Calculated properties

gaseous RuHCl2, name: dichlorohydridoruthenium by binary-encounter-Bethe (BEB) theory on Hartree-Fock orbitals with an ωB97M-V threshold (remark: not checked against measurements) → electron-impact ionization rate constant (Maxwellian EEDF, T$_{e}$ = 2 eV) 1.8e-16 m³/s, electron-impact ionization rate constant (Maxwellian EEDF, T$_{e}$ = 3 eV) 1.8e-15 m³/s
gaseous W(NO), name: nitrosyltungsten by binary-encounter-Bethe (BEB) theory on Hartree-Fock orbitals with an ωB97M-V threshold (remark: not checked against measurements; a ground state's spin is unsure; spin-contaminated) → electron-impact ionization rate constant (Maxwellian EEDF, T$_{e}$ = 2 eV) 7e-16 m³/s, electron-impact ionization rate constant (Maxwellian EEDF, T$_{e}$ = 5 eV) 2e-14 m³/s
gaseous RhH2F, name: fluorodihydridorhodium by binary-encounter-Bethe (BEB) theory on G0W0 levels//ωB97X-D3(BJ) (remark: not checked against measurements; a species has a lower, rearranged form) → electron-impact ionization rate constant (Maxwellian EEDF, T$_{e}$ = 2 eV) 2e-16 m³/s, electron-impact ionization rate constant (Maxwellian EEDF, T$_{e}$ = 3 eV) 1.7e-15 m³/s, electron-impact ionization rate constant (Maxwellian EEDF, T$_{e}$ = 5 eV) 1.1e-14 m³/s, electron-impact ionization rate constant (Maxwellian EEDF, T$_{e}$ = 10 eV) 5.7e-14 m³/s
gaseous V(NMe2)3, name: tris(dimethylamido)vanadium by binary-encounter-Bethe (BEB) theory on G0W0 levels//ωB97X-D3(BJ) (remark: not checked against measurements) → electron-impact ionization rate constant (Maxwellian EEDF, T$_{e}$ = 2 eV) 1.6e-15 m³/s, electron-impact ionization rate constant (Maxwellian EEDF, T$_{e}$ = 3 eV) 9.4e-15 m³/s, electron-impact ionization rate constant (Maxwellian EEDF, T$_{e}$ = 5 eV) 5e-14 m³/s, electron-impact ionization rate constant (Maxwellian EEDF, T$_{e}$ = 10 eV) 2.3e-13 m³/s
gaseous La(NH2)(NEtMe)2, name: amidobis(ethylmethylamido)lanthanum by binary-encounter-Bethe (BEB) theory on G0W0 levels//ωB97X-D3(BJ) (remark: not checked against measurements) → electron-impact ionization rate constant (Maxwellian EEDF, T$_{e}$ = 2 eV) 1.9e-15 m³/s, electron-impact ionization rate constant (Maxwellian EEDF, T$_{e}$ = 3 eV) 1.1e-14 m³/s, electron-impact ionization rate constant (Maxwellian EEDF, T$_{e}$ = 5 eV) 5.7e-14 m³/s, electron-impact ionization rate constant (Maxwellian EEDF, T$_{e}$ = 10 eV) 2.6e-13 m³/s
gaseous Hf(NMe2)3(NSi2H6), name: tris(dimethylamido)(disilylamido)hafnium by binary-encounter-Bethe (BEB) theory on G0W0 levels//ωB97X-D3(BJ) (remark: not checked against measurements) → electron-impact ionization rate constant (Maxwellian EEDF, T$_{e}$ = 2 eV) 1.5e-15 m³/s, electron-impact ionization rate constant (Maxwellian EEDF, T$_{e}$ = 3 eV) 1.1e-14 m³/s, electron-impact ionization rate constant (Maxwellian EEDF, T$_{e}$ = 5 eV) 6.3e-14 m³/s, electron-impact ionization rate constant (Maxwellian EEDF, T$_{e}$ = 10 eV) 3.1e-13 m³/s
gaseous Cu(Me-amd)2, name: bis(N,N'-dimethylacetamidinato)copper by binary-encounter-Bethe (BEB) theory on Hartree-Fock orbitals with an ωB97M-V threshold (remark: not checked against measurements) → electron-impact ionization rate constant (Maxwellian EEDF, T$_{e}$ = 2 eV) 1.3e-15 m³/s, electron-impact ionization rate constant (Maxwellian EEDF, T$_{e}$ = 3 eV) 7.6e-15 m³/s, electron-impact ionization rate constant (Maxwellian EEDF, T$_{e}$ = 5 eV) 4.2e-14 m³/s, electron-impact ionization rate constant (Maxwellian EEDF, T$_{e}$ = 10 eV) 2.1e-13 m³/s
gaseous TaI5, name: tantalum pentaiodide by binary-encounter-Bethe (BEB) theory on G0W0 levels//ωB97X-D3(BJ) (remark: not checked against measurements) → electron-impact ionization rate constant (Maxwellian EEDF, T$_{e}$ = 2 eV) 2.2e-15 m³/s, electron-impact ionization rate constant (Maxwellian EEDF, T$_{e}$ = 3 eV) 1.5e-14 m³/s, electron-impact ionization rate constant (Maxwellian EEDF, T$_{e}$ = 5 eV) 7.7e-14 m³/s, electron-impact ionization rate constant (Maxwellian EEDF, T$_{e}$ = 10 eV) 3.2e-13 m³/s
gaseous Mg(OiPr)2, name: diisopropoxomagnesium by binary-encounter-Bethe (BEB) theory on Hartree-Fock orbitals with an ωB97M-V threshold (remark: not checked against measurements) → electron-impact ionization rate constant (Maxwellian EEDF, T$_{e}$ = 2 eV) 4.6e-16 m³/s, electron-impact ionization rate constant (Maxwellian EEDF, T$_{e}$ = 3 eV) 3.8e-15 m³/s, electron-impact ionization rate constant (Maxwellian EEDF, T$_{e}$ = 5 eV) 2.6e-14 m³/s, electron-impact ionization rate constant (Maxwellian EEDF, T$_{e}$ = 10 eV) 1.4e-13 m³/s
gaseous Ti(NH2), name: amidotitanium by binary-encounter-Bethe (BEB) theory on G0W0 levels//ωB97X-D3(BJ) (remark: not checked against measurements) → electron-impact ionization rate constant (Maxwellian EEDF, T$_{e}$ = 2 eV) 1.6e-15 m³/s, electron-impact ionization rate constant (Maxwellian EEDF, T$_{e}$ = 3 eV) 7e-15 m³/s, electron-impact ionization rate constant (Maxwellian EEDF, T$_{e}$ = 5 eV) 2.6e-14 m³/s, electron-impact ionization rate constant (Maxwellian EEDF, T$_{e}$ = 10 eV) 8.8e-14 m³/s
gaseous OsCp, name: (cyclopentadienyl)osmium by binary-encounter-Bethe (BEB) theory on G0W0 levels//ωB97X-D3(BJ) (remark: not checked against measurements; a structure keeps a stray imaginary mode) → electron-impact ionization rate constant (Maxwellian EEDF, T$_{e}$ = 2 eV) 2.7e-15 m³/s, electron-impact ionization rate constant (Maxwellian EEDF, T$_{e}$ = 3 eV) 1.2e-14 m³/s, electron-impact ionization rate constant (Maxwellian EEDF, T$_{e}$ = 5 eV) 5e-14 m³/s, electron-impact ionization rate constant (Maxwellian EEDF, T$_{e}$ = 10 eV) 1.8e-13 m³/s
gaseous La(NH2), name: amidolanthanum by binary-encounter-Bethe (BEB) theory on G0W0 levels//ωB97X-D3(BJ) (remark: not checked against measurements) → electron-impact ionization rate constant (Maxwellian EEDF, T$_{e}$ = 2 eV) 6.6e-15 m³/s, electron-impact ionization rate constant (Maxwellian EEDF, T$_{e}$ = 3 eV) 2.1e-14 m³/s, electron-impact ionization rate constant (Maxwellian EEDF, T$_{e}$ = 5 eV) 6.1e-14 m³/s, electron-impact ionization rate constant (Maxwellian EEDF, T$_{e}$ = 10 eV) 1.6e-13 m³/s
gaseous BCl2(NiPr2), name: dichloro(diisopropylamino)borane by binary-encounter-Bethe (BEB) theory on Hartree-Fock orbitals with an ωB97M-V threshold (remark: not checked against measurements) → electron-impact ionization rate constant (Maxwellian EEDF, T$_{e}$ = 2 eV) 3.8e-16 m³/s, electron-impact ionization rate constant (Maxwellian EEDF, T$_{e}$ = 3 eV) 3.5e-15 m³/s, electron-impact ionization rate constant (Maxwellian EEDF, T$_{e}$ = 5 eV) 2.7e-14 m³/s, electron-impact ionization rate constant (Maxwellian EEDF, T$_{e}$ = 10 eV) 1.6e-13 m³/s
gaseous Al(Me-amd), name: (N,N'-dimethylacetamidinato)aluminium by binary-encounter-Bethe (BEB) theory on G0W0 levels//ωB97X-D3(BJ) (remark: not checked against measurements) → electron-impact ionization rate constant (Maxwellian EEDF, T$_{e}$ = 2 eV) 1.7e-15 m³/s, electron-impact ionization rate constant (Maxwellian EEDF, T$_{e}$ = 3 eV) 8.5e-15 m³/s, electron-impact ionization rate constant (Maxwellian EEDF, T$_{e}$ = 5 eV) 3.8e-14 m³/s, electron-impact ionization rate constant (Maxwellian EEDF, T$_{e}$ = 10 eV) 1.6e-13 m³/s
gaseous AlMe2(PH3), name: dimethyl(phosphine)aluminium by binary-encounter-Bethe (BEB) theory on G0W0 levels//ωB97X-D3(BJ) (remark: not checked against measurements) → electron-impact ionization rate constant (Maxwellian EEDF, T$_{e}$ = 2 eV) 1.7e-15 m³/s, electron-impact ionization rate constant (Maxwellian EEDF, T$_{e}$ = 3 eV) 7.8e-15 m³/s, electron-impact ionization rate constant (Maxwellian EEDF, T$_{e}$ = 5 eV) 3.5e-14 m³/s, electron-impact ionization rate constant (Maxwellian EEDF, T$_{e}$ = 10 eV) 1.4e-13 m³/s
gaseous MoOCl4, name: tetrachlorooxomolybdenum by binary-encounter-Bethe (BEB) theory on G0W0 levels//ωB97X-D3(BJ) (remark: not checked against measurements) → electron-impact ionization rate constant (Maxwellian EEDF, T$_{e}$ = 2 eV) 3.1e-16 m³/s, electron-impact ionization rate constant (Maxwellian EEDF, T$_{e}$ = 3 eV) 3.2e-15 m³/s, electron-impact ionization rate constant (Maxwellian EEDF, T$_{e}$ = 5 eV) 2.4e-14 m³/s, electron-impact ionization rate constant (Maxwellian EEDF, T$_{e}$ = 10 eV) 1.3e-13 m³/s